DFT results

[DFT (LDA)] tetragonal BaO3Ti (remark: doubtful: it includes the strain energy of another functional's geometry): energy relative to the R3m structure = 0.14 meV/atom
[DFT-PBEsol] 6H-SiC [P63mc], started as P63mc: energy relative to the R3m structure = 0.18 meV/atom
[DFT-r2SCAN] wurtzite SZn, hexagonal wurtzite as starting point: energy relative to the R3m structure = 1.45 meV/atom
[AM05] GeTe [P63mc] (remark: doubtful: it includes the strain energy of another functional's geometry): energy relative to the R3m structure = 138.1 meV/atom
[DFT-PBEsol] orthorhombic GeN2Zn (remark: doubtful: it includes the strain energy of another functional's geometry): energy relative to the R3m structure = -187.0 meV/atom
[DFT (LDA)] cubic perovskite KNbO3 (remark: doubtful: it includes the strain energy of another functional's geometry): energy relative to the R3m structure = -10.53 meV/atom
[SCAN] Pb2SSe [P4/mmm] (remark: doubtful: it includes the strain energy of another functional's geometry): energy relative to the R3m structure = -233.5 meV/atom
[LDA (VWN)] alpha-GeSe [Pnma] (remark: doubtful: it includes the strain energy of another functional's geometry): energy relative to the R3m structure = 26.93 meV/atom
[DFT-PBEsol] CdS2Zn [P-4m2] (remark: doubtful: it includes the strain energy of another functional's geometry): energy relative to the R3m structure = -18.45 meV/atom
[MACE-MPA-0 (machine-learned potential)] ReTe2 [Pa-3] (remark: doubtful: it includes the strain energy of another functional's geometry): energy relative to the R3m structure = -21.21 meV/atom
[BLYP] Bi2CaO4 [Fd-3m] (remark: doubtful: it includes the strain energy of another functional's geometry): energy relative to the R3m structure = 34.39 meV/atom
[MS2] GeS4Sb2 [R-3m] (remark: doubtful: it includes the strain energy of another functional's geometry): energy relative to the R3m structure = 106.6 meV/atom
[DFT-r2SCAN] MgO2Zn [P3m1] (remark: doubtful: it includes the strain energy of another functional's geometry): energy relative to the R3m structure = -22.30 meV/atom
[DFT-r2SCAN] O3PbTi [Amm2] (remark: doubtful: it includes the strain energy of another functional's geometry): energy relative to the R3m structure = -0.55 meV/atom
[DFT (LDA)] CdZnSe2 [P3m1]: energy relative to the R3m structure = 3.57 meV/atom
[DFT-r2SCAN] LiAgO [I4/mmm], started as I-4m2: energy relative to the R3m structure = -232.0 meV/atom
[DFT-r2SCAN] AlGaN2 [P3m1]: energy relative to the R3m structure = -11.50 meV/atom
[WC] Cd2SeTe [P-4m2]: energy relative to the R3m structure = -3.18 meV/atom
[PET-OMat-S (machine-learned potential)] CdMgTe2 [I-42d]: energy relative to the R3m structure = -0.76 meV/atom
[DFT (LDA)] h-BN [P63/mmc] (remark: doubtful: it includes the strain energy of another functional's geometry): energy relative to the R3m structure = 2.20 meV/atom
[PET-OMat-S (machine-learned potential)] BiSb [P63mc]: energy relative to the R3m structure = 116.0 meV/atom
[DFT-PBEsol] zincblende SiSn: energy relative to the R3m structure = -2.20 meV/atom
[LDA (VWN)] BiP [P63mc] (remark: doubtful: it includes the strain energy of another functional's geometry): energy relative to the R3m structure = 193.7 meV/atom
[DFT-PBEsol] Pb2ZrTiO6 [P4/mmm] (remark: doubtful: it includes the strain energy of another functional's geometry): energy relative to the R3m structure = 34.47 meV/atom
[r²SCAN+D4] 6H-CdI2 [P3m1] (remark: doubtful: it includes the strain energy of another functional's geometry): energy relative to the R3m structure = -0.92 meV/atom